Calculations on AuSi (space group Immm, no. 71) with DFT (LDA) yield a density of states within about 0.2 eV of the Fermi energy of 0.247 states/eV per atom and an average vF of 7.103 10⁵ m/s.